Simulation summary

Calculations on the ligand transfer F* + AlCl(CH3)2 → Cl* + AlF(CH3)2, which hands Cl to a top Zr atom (originally bonded to 5 F and 3 O; already with 2 Cl in place of as many F) on fluorinated (-111) facet of m-ZrO2 carrying 18.0 F per square nanometre (simulation cell with a 1.33 nm² cross-section parallel to the surface) with r2SCAN+rVV10 (remark: the starting surface has a lower form; the surface is metastable, as it has a lower form) yield a net Bader charge on the reacting F atom at the saddle point of -0.84 e, a net Bader charge on the reacting Al atom at the saddle point of 2.44 e and a net Bader charge on the reacting Cl atom at the saddle point of -0.65 e.